Within vdW-DF2, monoclinic Cl3FHNa5 (space group Cm) (remark: doubtful: it includes the strain energy of another functional's geometry) is found to have a ΔE_mix vs. C2/m Na5HF4 and C2/m Na5HCl4 of 33.28 meV atom⁻¹. Within DFT (PBEsol), monoclinic Cl2F2HNa5 (space group C2/m) (remark: doubtful: the cell and its end members may not have kept one structure) is found to have a ΔE_mix vs. C2/m Na5HF4 and C2/m Na5HCl4 of 47.34 meV atom⁻¹.